Simulation summary

Crystal	Symmetry	Case	Theory	Mean density of states in a window of roughly ±0.2 eV centred on E_F [states/eV per atom]
InAgCa₆	P-6m2, hexagonal	-	PBE+U	1.242
W₂Nb	I4/mmm, tetragonal	(001) biaxial strain, ε_∥ = +1.6%, ε_⊥ = 0	DFT-r2SCAN	0.416